DFT results

## (0 1 0) orthorhombic K$_{2}$TlBr$_{3}$ surface [Immm, No. 71], 9.8 Å thin film
TASK results
ionization potential: 6.0 eV

## Hf2VTa2C5 [Cm]
DFT-HSE06 results
volume per atom: 11 Å^3/atom

## RuInI6 [C2]
MACE-MPA-0+D3(BJ) (machine-learned potential) results
formation energy from the elements: -0.6 eV atom⁻¹

## monoclinic Au$_{6}$ZnGa [C2/m, No. 12]
DFT-r2SCAN results
remark: doubtful
near-Fermi-level density of states (DOS, window half-width ≈ 0.4 eV): 0.250 states/eV per atom

## WTiMo2S8 [Pmm2]
optB88-vdW results
near-Fermi-level density of states (DOS, window half-width ≈ 0.4 eV): 0.305 states/eV per atom

## Pt$_{5}$In, film, in (010) orientation,, ~12 Å thick
mTASK results
near-Fermi-level density of states (DOS, window half-width ≈ 0.2 eV): 0.824 states/eV per atom

## Nb5Mo [P4/mmm], (110) surface, 4.6 Å film
DFT-PBEsol results
remark: doubtful
near-Fermi-level density of states (DOS, window half-width ≈ 0.2 eV): 1.206 states/eV per atom

## orthorhombic MgZn$_{3}$Si$_{2}$O$_{8}$ [Imm2, No. 44], Au incorporated on the Mg sublattice, 1 in every 4 substituted
DFT-HSE06 results
ΔE$_{sub}$: 8.0 eV